First-principles data

crystal & space group & method & net magnetic moment [μB/atom] \\
\hline
Co$_{4}$W$_{7}$B$_{7}$Te$_{2}$ & #8 & r2SCAN+rVV10 & 0.00 \\